crystal & space group & case & functional & remark & electron band mass [m_e] & measured \\
\hline
Ba$_{3}$ZrTi$_{2}$O$_{9}$ & P4/mmm & ε$_{biax}$ = +3% in the (100) plane & r2SCAN meta-GGA & - & 0.72 & - \\
Cu$_{2}$GaInO$_{4}$ & P$\bar{3}$m1 & - & AM05 & - & 0.43 & - \\
monoclinic GaCuSiO4 & C2/m, #12 & - & r2SCAN meta-GGA & - & 1.19 & - \\
HfGeO$_{4}$ (hafnium germanate) & I4$_{1}$/a & under +2.25% shear between [100] and [001] & optB88-vdW & doubtful & 0.75 & - \\
GeSi$_{2}$ & P$\bar{3}$m1 & ε$_{biax}$ = -2% in the (0001) plane & DFT-LDA & - & 0.27 & - \\
Mo$_{4}$SSe$_{5}$Te$_{2}$ & P3m1 & P3m1 ordering, 12% unlike pairs & PBE+D3(BJ) & - & 0.62 & - \\
MnS & R-3m & - & GGA-PBEsol & - & 0.68 & - \\
m-hafnium oxide & - & under an applied pressure of 5 GPa & GLLB-SC & - & 1.31 & - \\
orthorhombic zinc silicon nitride & Pna2$_{1}$ & - & GLLB-SC & - & 0.33 & - \\
YPb$_{2}$TaO$_{6}$ & Amm2 & uniaxially strained by +4.5% along [010], zero transverse strain & GGA-PBE & - & 0.48 & - \\
ordered Hg$_{0.125}$Zn$_{0.875}$Te & Pm & - & GGA-PBEsol & - & 0.07 & - \\
Si2GeO6 & C2 & +1.5% uniaxial strain along [100], other dimensions held & GGA-PBE & - & 0.55 & - \\
LiPbI3 & Pm-3m & - & r2SCAN meta-GGA & - & 0.18 & - \\
YSc$_{2}$In$_{2}$N$_{5}$ & R$\bar{3}$m & [1$\bar{1}$00] axis strained uniaxially by -2% & GGA-PBEsol & doubtful & 0.54 & - \\
orthorhombic iron disulfide & - & ε$_{biax}$ = +2% in the (001) plane & GGA-PBE & - & 1.49 & - \\
BiPb$_{2}$TaO$_{6}$ & Fm$\bar{3}$m & - & revPBE & - & 0.35 & - \\
TlLiI2 & P4/mmm & - & r²SCAN+rVV10 & - & 0.48 & - \\
MgO & Fm-3m & +1.6% biaxial strain in the (001) plane & DFT-LDA & - & 0.34 & - \\
calomel (mercurous chloride) & - & ε$_{biax}$ = +1% in the (100) plane & r2SCAN meta-GGA & - & 0.66 & - \\
Tl$_{3}$Cu$_{5}$O$_{4}$ & C2 & - & PBEsol+U+D3(BJ) & doubtful & 1.22 & - \\
KMgYN$_{2}$ & P$\bar{4}$m2 & - & TPSS & - & 0.32 & - \\
hexagonal boron nitride & - & (0001)-plane biaxial strain: +2%, cell clamped out of plane & rev-vdW-DF2 & - & 0.52 & - \\
ordered AlSe$_{0.75}$S$_{0.25}$ & - & 2D slab & r2SCAN meta-GGA & doubtful & 0.55 & - \\
InGaZnO$_{4}$ (IGZO) & R3m & (0001)-plane biaxial strain: +1.5%, cell clamped out of plane & r2SCAN meta-GGA & - & 0.20 & unstrained InGaZnO4 (amorphous): electron mass = 0.34 m_e \\
K$_{2}$Au$_{2}$Zr$_{2}$PN$_{3}$ & Fmm2 & - & GGA-PBEsol & doubtful & 0.23 & - \\
In$_{2}$GaAl$_{3}$N$_{6}$ & Cm & under +3% shear between [100] and [010] & GGA-PBEsol & - & 0.20 & - \\
BaSrTi$_{2}$O$_{6}$ (BST50) & Amm2 & under an applied pressure of 4 GPa & GGA-PBEsol & - & 0.58 & - \\
ScFeCl$_{6}$ & - & 2D slab, biaxial strain ε$_{∥}$ = -1% & PW91 & doubtful & 3.14 & - \\
ScBi2AlO6 & P-6m2 & - & GGA-PBE & - & 0.30 & - \\
B3P2As & I-4m2 & -0.5% uniaxial strain along [100] & DFT-LDA & doubtful & 0.33 & - \\
ScTaCl$_{8}$ & P2 & - & LAK & - & 2.97 & - \\
Cd$_{3}$ZnS$_{2}$Se$_{2}$ & Cmm2 & - & r2SCAN meta-GGA & - & 0.13 & - \\